Within HISS, As1 In4 N3 (Pm-3m) is found to have a mean atomic volume of 15 Å3/atom.